Ca<sub>3</sub>Cu<sub>2</sub>O<sub>4</sub>I<sub>2</sub> in #139 (double counting: following, kelvin: 600) was studied in PBEsol+DMFT at 600 K, paramagnetic, where its long-lived local magnetic moment (DMFT) equals 0.8 Bohr magnetons and its maximum DMFT instantaneous local moment √⟨m_z²⟩ equals 0.91 Bohr magnetons.
Within PBEsol+DMFT at 600 K, paramagnetic, Y<sub>2</sub>CuO<sub>4</sub> in #64 (kelvin: 600) is found to have a long-lived local magnetic moment (DMFT) of 0.8 Bohr magnetons and a maximum DMFT instantaneous local moment √⟨m_z²⟩ of 0.92 Bohr magnetons.